DFT results

Q: What does HSE06 ΔSCF on r²SCAN+rVV10 geometries give for a C atom (bonded to 3 H and F) of intact adsorbed CH3F on HfO2 (amorphous, 6.7 surface OH per nm²) (coverage 0.84 × 10¹⁴ cm⁻²) (remark: its lab check passed, but had no case like this; one small patch, and a learned potential made the glass; less sure, as electrons probably drifted into a level that the hole pulls down)?
A: The BE(C 1s) relative to E_vac of the surface prior to adsorption (single-line experimental calibration) is 292.57 eV.